{"formula": "monoclinic Ge2 Se1 Te1", "sg": "P21/m", "xc": "optPBE-vdW", "remark": "doubtful: the gap is so narrow that the bands may be inverted", "hole mass (harmonic mean over directions) [m_e]": 0.125}
{"formula": "Sb2SSe2", "sg": "R3m", "xc": "r²SCAN+D3(BJ)", "hole mass (harmonic mean over directions) [m_e]": 0.658}
{"formula": "tetragonal Ga4 Ge1 Sb2 Te1", "sg": "I-42m", "xc": "r²SCAN+SOC", "remark": "doubtful: the gap is so narrow that the bands may be inverted", "hole mass (harmonic mean over directions) [m_e]": 0.044}
{"formula": "rhombohedral Au3 K1 Na2 P2", "sg": "R-3m", "xc": "hybrid DFT (HSE06)", "hole mass (harmonic mean over directions) [m_e]": 0.292}
{"formula": "tetragonal Ge1 Li2 Ra1 Se4", "sg": "I-42m", "xc": "MS0", "hole mass (harmonic mean over directions) [m_e]": 0.878}
{"formula": "monoclinic Ba2 Ca1 S3 Se1 Sr1", "sg": "Pm", "xc": "DFT (PBEsol)", "hole mass (harmonic mean over directions) [m_e]": 0.528, "shear modulus (Hill average) [GPa]": 28.88, "Young's modulus (Hill average) [GPa]": 72.38, "highest zone-centre vibration of the computed cell [cm⁻¹]": 236.2, "energy of mixing from Ba2SrCaSe4 and Ba2SrCaS4 in the P2/m structure [meV/atom]": 3.258, "Poisson's ratio (Hill average)": 0.253}
{"formula": "monoclinic Ge1 S2 Se2 Sn1", "sg": "P21/m", "case": "atomically thin sheet, 2-layer stack", "xc": "r²SCAN+rVV10", "hole mass (harmonic mean over directions) [m_e]": 0.433}
{"formula": "monoclinic Ag2 Au2 Ba1 Se8 Sn2 Sr1", "sg": "P2", "xc": "DFT (r2SCAN)", "hole mass (harmonic mean over directions) [m_e]": 0.391, "energy of mixing from BaAgAuSnSe4 and SrAgAuSnSe4 in the C2 structure [meV/atom]": 0.460}
{"formula": "monoclinic Ag1 As1 K1 Rb1", "sg": "P21/m", "xc": "DFT (PBEsol)", "remark": "doubtful", "hole mass (harmonic mean over directions) [m_e]": 2.596}
{"formula": "In2Al2PAs3", "sg": "Cmm2", "xc": "DFT (PBEsol)", "hole mass (harmonic mean over directions) [m_e]": 0.148, "shear modulus (Hill average) [GPa]": 33.68, "Young's modulus (Hill average) [GPa]": 86.52, "Poisson's ratio (Hill average)": 0.284, "Vickers hardness (empirical estimate) [GPa]": 5.086, "longitudinal speed of sound in a polycrystal [km/s]": 4.965}
{"formula": "tetragonal Cl2 Cs2 I2 Sn1", "sg": "I4/mmm", "xc": "TM", "hole mass (harmonic mean over directions) [m_e]": 0.296}
{"formula": "monoclinic Ac4 H4 S1 Se2 Te1", "sg": "C2/m", "xc": "mTASK", "hole mass (harmonic mean over directions) [m_e]": 1.540}